Calculated properties

1. Pb2TeS (space group R-3m), +3% biaxial strain in the (0001) plane: r2SCAN meta-GGA (remark: without LO-TO splitting) highest zone-center phonon frequency 160 cm-1
2. Bi₂Pt₂ZrSr (space group R3m): GGA-PBE (remark: without LO-TO splitting) highest zone-center phonon frequency 200 cm-1
3. YSc2Al3N6 (space group Cm): r2SCAN meta-GGA volume 10.7 Å³/atom
4. Si₂GeN₄ (space group P2₁/m), -2% strain applied along the [010] axis: GGA-PBEsol lattice constant a 7.774 Å, lattice constant b 2.906 Å, lattice constant c 7.806 Å, density 4.007 g/cm³, mean distance to the nearest neighbour 1.744 Å, shortest distance from Ge to its first shell of neighbours 1.806 Å
5. Co3PdSi8 (space group Cmmm): GGA-PBEsol density 5.332 g/cm³, mean distance to the nearest neighbour 2.303 Å, lattice constant a 7.611 Å, lattice constant b 10.97 Å, lattice constant c 3.788 Å, mean distance from the Pd site to its 8 nearest neighbours 2.448 Å
6. Hg₂PF (space group R3m), under 1.5 GPa pressure: GGA-PBE volume 24.0 Å³/atom
7. sphalerite-type cadmium(II) telluride, (111) in-plane biaxial strain of +2%: bond-order (force field) lowest optical phonon at the zone centre (negative if imaginary) 178.6 cm⁻¹
8. MnCo2 (space group P-3m1), at 2.5 GPa: DFT-LDA volume 9.7 Å³/atom
9. NbOBrI, two-dimensional structure: SCAN electron affinity 4.38 eV
10. In4P3As (space group R3m), +2% biaxial strain in the (0001) plane, other dimensions held: GGA-PBEsol energy relative to the unstrained cell 9.474 meV/atom, mean in-plane stress, positive in tension 2.797 GPa
11. Ba2HgZnO4 (space group P4/mmm): r2SCAN meta-GGA (remark: doubtful: so small a gap may close between the k-points) computed band gap 0.04 eV
12. ordered ScIn₀.₅Ga₀.₅O₃ (space group P3̄m1), (0001) in-plane biaxial strain of -0.8%: PW91 computed smallest direct gap 2.339 eV